Computed values

Mg2ZnO3 in Immm, neutral Zn vacancy, 30-atom cell by DFT-PBE → mean radial shift ⟨Δr⟩ of the defect's first neighbours (negative if inward) 0.117 Å, maximum host-atom displacement 0.153 Å
Ge2BiSb3Te5Se3 in Cm by DFT-PBEsol → mean nearest-neighbour (NN) distance of tellurium for a coordination number of 2 2.902 Å, mean nearest-neighbour (NN) distance of selenium for a coordination number of 2 2.732 Å
Hf₄CN₃ in Pm-3m, no. 221, S-on-C substitution, 1 out of 4 by DFT-r2SCAN → a 4.581 Å, ⟨dNN⟩ (dopant site, 6-fold coordination) 2.447 Å, per-atom volume change ΔV/V0 2.615 %
δ3-MoN, O-on-N substitution (site 2 of 2), 1 out of 16 by DFT-PBEsol → a 5.673 Å, unit-cell parameter c 5.639 Å, ⟨dNN⟩ (dopant site, 6-fold coordination) 2.219 Å, per-atom volume change ΔV/V0 0.164 %
MgZnSnGeO6 in R3 by DFT-PBEsol → speed of sound (shear waves, polycrystal) 3.575 km s⁻¹, Debye temperature ΘD from the average sound velocity 541.8 K
Si₃GeSn₂ (11-20) surface in P3m1, no. 156, 6.3 Å slab, dangling bonds saturated with H by DFT-PBE → calculated electronic band gap 1.48 eV
Li2O in R-3m, Zn substituting for Li, under +1.6% of biaxial strain in the (111) plane, 1 in 16 by r²SCAN+D3(BJ) → net magnetic moment of the simulation cell (spin only) 0.969 μ_B, max. atomic spin moment ms 0.189 μ_B
Ti₂SiGe (010) surface in C2/m, no. 12, 3.6 Å thick by DFT-r2SCAN → density of states within about 0.2 eV of the Fermi energy 1.184 states/eV per atom
Ba₂SnO₄, (001)-oriented slab, approximately 13 Å thick, with Pb on the outermost Ba sites by DFT-PBEsol → CBM depth below vacuum 2.83 eV
TaGe₂ (0001) surface in P6₂22, no. 180, 4.5 Å thick by DFT-PBE → density of states within about 0.2 eV of the Fermi energy 0.580 states/eV per atom
hexagonal WC (11-20) surface, 5.8 Å thick by DFT-PBE → ⟨dNN⟩ 2.102 Å, film thickness t from the outermost nuclear positions 4.148 Å, separation of the closest pair of atoms 2.045 Å
YInP₂ in R-3m, no. 166 by DFT-PBE → atomic volume 22.1 Å³ per atom
alpha-quartz SiO2 in P3221, (0001) surface, 9.1 Å film by PBE+D4 (remark: doubtful: it includes the strain energy of another functional's geometry) → γ_surf 2.41 J m⁻² [experiment: SiO2 (quartz, P3121): mean surface energy 0.78 J/m² (powder)]
Mo3Al in Immm by SevenNet-l3i5 (machine-learned potential) → atomic volume 15.6 Å³ per atom
Na₂PtH₆ (110) surface in Fm-3m, no. 225, 10.2 Å thick by DFT (LDA) → CBM depth below vacuum 2.90 eV
WGeSi (100) surface in I4mm, no. 107, 4.9 Å thick by SevenNet-l3i5 (machine-learned potential) → γ_surf 2.08 J m⁻²
ZrTiNO in R3m, no. 160 by DFT-r2SCAN → density of states within about 0.4 eV of the Fermi energy 0.402 states/eV per atom
ScNbO₄ in I-4m2, no. 119 by MS2 (remark: doubtful) → reciprocal of the direction-averaged inverse hole effective mass 2.058 m0
InGaPAs in P3m1, no. 156, Zn-on-Ga substitution (next to 4 As), 1 out of 9 by DFT-PBEsol (remark: doubtful) → ΔE_sub 0.67 eV
ZnCdHg₂I₈ in I-42m, no. 121 by DFT (LDA) → me* 0.18 m0
Si₂GeSn (11-20) surface in R3m, no. 160, 10.3 Å slab, dangling bonds saturated with H by MS2 → ionization energy 4.79 eV
GdC2 in I4/mmm, (110) surface, 7.8 Å film by DFT-PBEsol (remark: not the ground state) → ⟨dNN⟩ 1.689 Å, film thickness t from the outermost nuclear positions 5.331 Å, separation of the closest pair of atoms 1.289 Å
Zr₂NbC₂N (10-10) surface in P-3m1, no. 164, 11.2 Å thick by DFT-PBE (remark: doubtful: it includes the strain energy of another functional's geometry) → γ_surf 3.25 J m⁻²
GeSi₅ in P-3m1, no. 164 by GFN1-xTB (tight binding) → calculated maximum bandgap in the neighbourhood of the Fermi energy 0.494 eV, calculated gap between the highest occupied and lowest unoccupied levels 0.494 eV
MgPbO₂ (100) surface in P4/nmm, no. 129, 9.6 Å thick by HSE06+D3(BJ) → calculated minimum direct band gap 2.347 eV
NaZnH₃ in Pm-3m, no. 221 by PET-OMat-S (machine-learned potential) → Hill-averaged shear modulus GH 27.29 GPa, VRH-averaged elastic modulus E 69.08 GPa, c11 77.54 GPa, c12 34.94 GPa, c44 32.21 GPa
SnGe4 in C2/m, neutral H interstitial, 30-atom cell by DFT-PBEsol (remark: doubtful) → density of states within about 0.4 eV of the Fermi energy 0.141 states/eV per atom
Cd₂SSe in P3m1, no. 156 by DFT-PBE → calculated minimum direct band gap 0.683 eV
Ba₄SnPb₃S₈ in P1, no. 1 by PET-OMat-S (machine-learned potential) → Hill-averaged shear modulus GH 14.44 GPa, VRH-averaged elastic modulus E 36.88 GPa, maximum phonon frequency at Γ (simulation cell) 239.7 cm^-1, formation energy referenced to the P21/c phases of BaSnS₂ and BaPbS₂ 1.911 meV atom⁻¹, ν (Hill average) 0.277, polycrystalline longitudinal sound velocity 3.046 km s⁻¹
CsRb (100) surface in P4/mmm, no. 123, 13.9 Å thick by DFT-PBE → γ_surf 0.08 J m⁻²
Cd (001) surface in I4/mmm, no. 139, 7.2 Å thick by DFT-PBEsol → electron work function 4.03 eV [experiment: Cd (P63/mmc): work function 4.11 eV (approximate, surface-state dependent, photoelectric effect)]
YSc₅N₆ in P2/m, no. 10 by DFT-PBEsol → a 5.566 Å, cell length b 3.211 Å, unit-cell parameter c 7.863 Å